{"formula": "polar Pca2_1 Hf₀.₅Zr₀.₅O₂(001) slab between the Ti faces of two TiN(111) electrodes shorted together", "case": "8 cation planes thick, ordered alloy, rock-salt TiN strained to fit the film, abrupt single-domain model, polarization counted from cubic fluorite, with 1/2 O added and 1/2 H added for each outermost cation at its top interface, polarized toward the top interface, planes counted from the interface that the polarization points away from", "xc": "r2SCAN+rVV10", "remark": "not checked against measurements", "local cation–anion polar displacement normal to the interface at cation plane 8 [angstrom]": 0.05}